{"formula": "K2NaCoN6O12", "sg": "Fm-3", "case": "neutral Co on the N site, periodic cell with 44 atoms", "xc": "r2SCAN", "net magnetic moment of the simulation cell (spin only) [μ_B]": 2, "maximum local spin moment [μ_B]": 1.474}
{"formula": "VPO5", "case": "neutral vanadium vacancy defect in a sheet, periodic cell with 28 atoms", "xc": "LDA", "net magnetic moment of the simulation cell (spin only) [μ_B]": 1, "maximum local spin moment [μ_B]": 0.414}
{"formula": "NaCl-type BaO", "case": "Hf replacing Ba, on 1 of 16 sublattice sites", "xc": "r2SCAN", "remark": "doubtful", "net magnetic moment of the simulation cell (spin only) [μ_B]": 0.424, "maximum local spin moment [μ_B]": 0.013}
{"formula": "BeSe", "sg": "P4/nmm", "case": "Sb replacing Se, on 1 of 16 sublattice sites", "xc": "r2SCAN-L", "net magnetic moment of the simulation cell (spin only) [μ_B]": 0.999, "maximum local spin moment [μ_B]": 0.208}
{"formula": "tetragonal PbTiO3", "case": "Au replacing Ti, on 1 of 8 sublattice sites", "xc": "PBEsol", "remark": "doubtful: it relaxed to a cell whose proportions differ from the given one's by over 8%", "net magnetic moment of the simulation cell (spin only) [μ_B]": 0.333, "maximum local spin moment [μ_B]": 0.109}
{"formula": "andalusite (Al2SiO5)", "case": "Ga replacing Si, on 1 of 4 sublattice sites", "xc": "r2SCAN", "net magnetic moment of the simulation cell (spin only) [μ_B]": 1, "maximum local spin moment [μ_B]": 0.550}
{"formula": "MnBiVO5", "sg": "P-1", "case": "Sn replacing vanadium, on 1 of 4 sublattice sites", "xc": "r2SCAN+rVV10", "net magnetic moment of the simulation cell (spin only) [μ_B]": 1, "maximum local spin moment [μ_B]": 4.218}
{"formula": "Cs2Sr2PAs", "sg": "P4mm", "case": "Si substituting for As, 12.5% Si", "xc": "PBEsol", "net magnetic moment of the simulation cell (spin only) [μ_B]": 1}
{"formula": "gittinsite (CaZrSi2O7)", "case": "Bi replacing Si, on 1 of 6 sublattice sites", "xc": "LDA", "net magnetic moment of the simulation cell (spin only) [μ_B]": 1, "maximum local spin moment [μ_B]": 0.242}
{"formula": "BaCoS2O8", "sg": "R-3", "case": "neutral Co vacancy defect, periodic cell with 48 atoms", "xc": "r2SCAN", "net magnetic moment of the simulation cell (spin only) [μ_B]": 11, "maximum local spin moment [μ_B]": 2.974}
{"formula": "CdIn2O4", "sg": "I41/amd", "case": "C replacing O, on 1 of 16 sublattice sites", "xc": "r2SCAN", "net magnetic moment of the simulation cell (spin only) [μ_B]": 1.999, "maximum local spin moment [μ_B]": 0.735}
{"formula": "NaCrSi2O6", "sg": "C2/c", "case": "neutral Na on the Cr site, periodic cell with 40 atoms", "xc": "r2SCAN", "net magnetic moment of the simulation cell (spin only) [μ_B]": 7, "maximum local spin moment [μ_B]": 2.252}